First-principles data

compound; symmetry; functional; mean Bader charge (Sc) [e]; mean Bader charge (Rh) [e]; mean Bader charge (Al) [e]
Al3 Rh1 Sc2; R3̄m; r2SCAN meta-GGA; 1.47; -3.24; 0.10